Computed values

Formula & System & Theory & Remark & Decadic logarithm of the 200 °C rate coefficient in s⁻¹ & Decadic logarithm of the 300 °C rate coefficient in s⁻¹ & Decadic logarithm of the 400 °C rate coefficient in s⁻¹ \\
\hline
H migration toward the interior of rhodium at its stepped (211) surface & the most weakly bound atom of an adsorbed layer of 15.5 H atoms/nm² (11 per cell), with the others left on the surface, from its most stable site on the surface to that up to 2.15 Å deep, no tunneling & BEEF-vdW + harmonic transition-state theory on rescaled rev-vdW-DF2 geometries and vibrations & not checked against measurements & 5.8 & 7.1 & 8.0 \\
outward diffusion of C at the stepped Ru(10-15) surface & 1.0 C atoms/nm², from its most stable site 2.15 to 4.3 Å deep to that up to 2.15 Å deep & rev-vdW-DF2 + harmonic transition-state theory & this method missed its lab check & -3.9 & -1.0 & 1.1 \\
outward hopping of atomic N at the Mo(100) facet & 1.3 N atoms/nm², from its most stable site 2.15 to 4.3 Å deep to that up to 2.15 Å deep & rev-vdW-DF2 + harmonic transition-state theory & this method missed its lab check & 2.8 & 4.6 & 5.8 \\
boron ingress at the Co/Si-terminated (110) face of CoSi$_2$ & 1.2 B atoms/nm², from its most stable site up to 2.15 Å deep to that 2.15 to 4.3 Å deep & RPBE + harmonic transition-state theory on rescaled rev-vdW-DF2 geometries and vibrations & not checked against measurements; a host atom moved far off its site; a lower route may have been missed; the saddle leads to a state with a displaced host atom & -3.2 & -0.4 & 1.6 \\
inward diffusion of F at the Si-terminated PtSi(011) surface & axes b < a < c, 1.3 F atoms/nm², from its most stable site up to 2.37 Å deep to that 2.37 to 4.73 Å deep & BEEF-vdW + harmonic transition-state theory on rescaled rev-vdW-DF2 geometries and vibrations & not checked against measurements & -6.7 & -3.3 & -0.9 \\
outward diffusion of C at the Al/Ru-terminated RuAl(110) surface & 1.3 C atoms/nm², from its most stable site 2.15 to 4.3 Å deep to that up to 2.15 Å deep & RPBE + harmonic transition-state theory on rescaled rev-vdW-DF2 geometries and vibrations & not checked against measurements & -0.5 & 1.9 & 3.6 \\
inward F diffusion at W(100) & 1.2 F atoms/nm², from its most stable site up to 2.15 Å deep to that 2.15 to 4.3 Å deep & rev-vdW-DF2 + harmonic transition-state theory & not checked against measurements & 2.4 & 4.1 & 5.2 \\